Calculated properties

We ran r²SCAN on the (010) surface of MnFeP2 [Pmn21] (15.5 Å film) (remark: doubtful: it includes the strain energy of another functional's geometry) and found that its γ_surf is 2.07 J m-2.

When a (100)-oriented BaZnAsF surface [P4/nmm, No. 129] (8.4 Å slab) is calculated with GGA-PBEsol, the electron affinity is 2.67 eV.

We ran GGA-PBE on a (010)-oriented Mg₅Cd surface [C2/m, No. 12] (9.5 Å slab) and found that its γ_surf is 0.73 J m-2.

When AgCuAu₂Sn₂ [Immm, No. 71] is calculated with PET-OMat-S (machine-learned potential) (remark: without LO-TO splitting), the highest Γ-point phonon frequency is 150 cm-1.

When a (0001)-oriented HfSn₂ surface [P6₂22, No. 180] (7.6 Å slab) is calculated with GGA-PBEsol, the work function is 4.07 eV.

When a (11-20) film of Ag (about 7 Å thick, with Au for the outermost Ag) is calculated with GGA-PBE (remark: doubtful), the work function is 4.86 eV.

We ran GGA-PBE on a (100)-oriented TiMoN surface [I4̄m2, No. 119] (6.4 Å slab) and found that its work function is 3.84 eV.

We ran GGA-PBEsol on a neutral Hg-on-La antisite defect (Hg_{La}) in LaHg₂ [P6/mmm, No. 191] (supercell size: 36 atoms) and found that its avg. 1NN radial relaxation around the defect (+ outward, − inward) is -0.014 Å and its displacement d_max of the most displaced host atom is 0.106 Å.